Simulation summary

Formula & System & Functional & Remark & Quadrupole coupling C_Q of ¹¹⁵In [MHz] \\
\hline
In-Ga-O in the amorphous phase (In:Ga at. ratio 2:1) & In atom (bonded to 7 O at 2.17 to 2.39 Å), defect-free, quenched sample 5 & r²SCAN with semicore states & such values missed their lab check, which had only other elements; a learned potential made the glass & 146 \\